DFT results

Formula; System; Method; Remark; Orders of magnitude by which uptake on Mo(110) is faster than on Si3N4 at 250 °C; Orders of magnitude by which uptake on Mo(110) is faster than on Si3N4 at 400 °C
bare Mo(110) surface versus an amorphous Si3N4 surface with 4.3 NH2 per nm² and 4.3 NH per nm²; "initial uptake of MoCl5 after the inhibitor 1,3-dimethylimidazol-2-ylidene (100 Pa; a full layer wherever it stays), precursor supplied at 10 Pa"; transition-state theory on rev-vdW-DF2//r2SCAN+rVV10 (no better than guessing on published processes); "this method missed its lab check on sticking probabilities; first steps on ideal surfaces, not a film's selectivity; one patch of a glass that a learned potential made; the slab has a lower form; this approach missed its lab check on selectivity; uptake on Mo(110) may be too high; uptake on Si3N4 may be too high"; 0.0; 0.5